CHGNet 0.3.0 (machine-learned potential) predicts that the (100) surface of Ti2VO6 (Pnnm) (9.3 Å film) has a γ_surf of 0.52 J/m².